compound, symmetry, system, theory, remark, result
indium gallium aluminum nitride (InGa2Al3N6), Cm, -, PBEsol, -, shortest distance between two atoms 1.873 Å
tungsten cobalt silicide (WCoSi), Pnma, "(100) surface, film thickness 6.0 Å", PBE, -, work function 4.53 eV
O4PSb, -, 2D sheet, r²SCAN, -, mean distance to the nearest neighbour 1.608 Å; height between the outermost atoms 3.147 Å; lattice constant a 4.831 Å; lattice constant b 6.702 Å; mean distance from P to its 4 nearest neighbours 1.536 Å
hafnium zirconium selenide (Hf2ZrSe6), C2/m, "2D sheet, 3 monolayers", PBE+D3(BJ), -, mean distance to the nearest neighbour 2.671 Å; height between the outermost atoms 15.34 Å; mean spacing of the layers 6.076 Å
ZrTiO4, C2/m, "(100) surface, 5.1 Å film", revPBE, doubtful: it includes the strain energy of another functional's geometry, surface energy 0.94 J/m²
Sc-Cd-Ag-Sn compound Sc3CdAg2Sn3, Amm2, -, PBEsol, -, volume 21.2 Å³ per atom
strontium platinum silicide (SrPtSi), P213, "(001) surface, film thickness 12.9 Å", WC, doubtful: it includes the strain energy of another functional's geometry, surface energy 1.39 J/m²
VMn, Pm-3m, "(110) surface, 8.1 Å film", WC, doubtful, theoretical band gap 0.00 eV
MoTe2, -, "Bi substituting for Mo in a sheet, 25% Bi", PBEsol, doubtful, work function 4.61 eV
Ca3MgF8, Pm-3m, -, AM05, doubtful: the cell and its end members may not have kept one structure, energy of mixing from CaF2 and MgF2 in the Fm-3m structure 28.87 meV/atom
Ga4PSb3, P-43m, -, PET-OMat-S (machine-learned potential), -, volume 27.6 Å³ per atom
cadmium mercury telluride (CdHgTe2), P3m1, "(11-20) surface, film thickness 11.7 Å", PBE, -, theoretical band gap 0.92 eV
S2Se2TiZr, P-3m1, "neutral sulfur vacancy, cell size N_atoms = 24", PBE+D3(BJ), -, density of states within about 0.4 eV of the Fermi level 0.402 states/eV per atom
InAlO3, R3m, "(11-20) surface, 6.5 Å film", PBEsol, -, electron affinity 4.87 eV
aluminum indium antimonide (AlInSb2), P-4m2, -, MS2, -, volume 31.8 Å³ per atom
GaTe, -, sheet, LDA, -, ionization energy 5.21 eV
NbS3SeSn, Cm, "2D sheet, 2 monolayers", r2SCAN+SOC, -, work function 5.62 eV
Al-Co-Cu compound Al2CoCu, P4/mmm, "(110) surface, film thickness 8.0 Å", PBE, -, density of states within about 0.2 eV of the Fermi level 0.554 states/eV per atom
NaCl-type AgCl (110) surface, -, film thickness 3.8 Å, PBEsol, -, surface energy 0.31 J/m²
ScAgBr4, P2/m, "sheet, 1 layer", PBE+D3(BJ), -, cleavage energy 0.22 J/m²
nickel oxide (NiO), R-3m, "substitutional fluorine impurity at the oxygen site, on 1 of 14 sublattice sites", PBEsol, -, lattice constant a 2.935 Å; lattice constant c 7.127 Å; mean distance from the doped site to its 6 nearest neighbours 2.159 Å; change in volume per atom 1.307 %
cadmium zinc tungsten oxide (CdZnW2O8), P2, -, PBE, -, lattice constant a 4.910 Å; lattice constant b 5.973 Å; lattice constant c 5.050 Å; β of the conventional cell 91.14 °
BiGeSbTe4, R3m, "2D sheet, 2 monolayers", rev-vdW-DF2, doubtful, work function 5.37 eV
calcium zinc arsenide (CaZn2As2), P-3m1, "(11-20) surface, film thickness 8.4 Å", PBE+D3, -, electron affinity 3.33 eV